| formula | method | interlayer adhesion energy [meV Å⁻²] | interlayer spacing [Å] | interface dipole [eV] |
|---|---|---|---|---|
| PdS2 on HfS2 | r2SCAN+rVV10 | 14.4 | 3.24 | -0.0764 |